r²SCAN run on YAg3Ti4O12 (space group Im-3) finished: Curie temperature = 75 K
HSE06+SOC run on LaCuSi (space group P6_3/mmc) finished: undoped Seebeck coefficient with scattering by density of states (300 K) = 16 μV/K
r2SCAN+U run on ZnNi3O7 (space group R-3) finished: electron polaron mass = 2.1 m_e
r²SCAN run on YFe2Al10 (space group Cmcm) finished: mean Bader charge (Fe) = -4.05 e, mean Bader charge (Al) = 0.65 e
r²SCAN run on MgZnS2 (space group Cm) finished: rms displacement along one axis at 298 K (Mg) = 0.109 Å, rms displacement along one axis at 298 K (Zn) = 0.109 Å, rms displacement along one axis at 298 K (S) = 0.099 Å
r2SCAN+rVV10 run on KThPt2Sb2 (space group P-3m1) finished: quadrupole coupling size (Th) = 294 MHz, highest NQR line (Th) = 88.2 MHz, field gradient Vzz (Pt) = 38.0 ×10²¹ V/m², field gradient's asymmetry (Pt) = 0.00
r2SCAN+SOC run on ScHfFeRh (space group P4mm) finished: magnetic anisotropy constant = 0.15 MJ/m³, magnetic anisotropy energy = 0.062 meV per magnetic atom
HSE run on rock-salt PbSe (space group Fm-3m), Se on Pb's site (remark: further charges may be stable) finished: transition level above valence band (+2/0) = 0.10 eV, transition level below conduction band (+2/0) = 0.62 eV, transition level above valence band (0/-2) = 0.13 eV, transition level below conduction band (0/-2) = 0.59 eV
r2SCAN+SOC run on Mg2Te3O8 (space group C2/c), holes finished: Seebeck coefficient at 300 K (doping 1e+21 per cm³) = 101 μV/K
HSE run on ordered Sc0.25Al0.75N (space group Cm), Al_i finished: transition level above valence band (0/-1) = 4.83 eV, transition level below conduction band (0/-1) = 0.20 eV
r²SCAN run on AuSn/BeTe(110) finished: interface energy = 0.71 J/m²
r²SCAN run on Li2MgHgF8 (space group Cmmm) finished: field gradient Vzz (Hg) = 12.2 ×10²¹ V/m², field gradient's asymmetry (Hg) = 0.98, quadrupole coupling size (Hg) = 114 MHz, highest NQR line (Hg) = 65.5 MHz
r2SCAN+SOC run on CaFeRhGe2 (space group I-4m2) finished: orbital moments (spins along [1 0 −0.03], Fe) = 0.069 μB, orbital moments (spins along b, Fe) = 0.067 μB
r2SCAN+SOC run on L21 Fe2MnGe finished: orbital moments (spins along c, Fe) = 0.051 μB, orbital moments (spins along c, Mn) = 0.020 μB, orbital moments (spins along a, Fe) = 0.050 μB, orbital moments (spins along a, Mn) = 0.013 μB
r2SCAN+rVV10 run on P6_3/mmc Hf(0001)/F-43m InAs(111)A interface finished: interface dipole = 0.18 eV
r²SCAN run on Sr2IrAuN (space group P4/mmm) finished: daylight through a 10 nm film = 36 %